[r²SCAN] Pd8Bi2Sb in C2/m: colour CIELAB (L*) = 81, colour CIELAB (a*) = -1, colour CIELAB (b*) = 7, colour CIELAB (C*) = 7